HSE06 run on Au5Se (P-62m) (remark: doubtful: it includes the strain energy of another functional's geometry) finished: enthalpy of formation = 0.15 eV per atom
PBEsol run on InPS3Se (P1), [001] axis strained uniaxially by -1.5% finished: average volume per atom = 24.6 Å³ per atom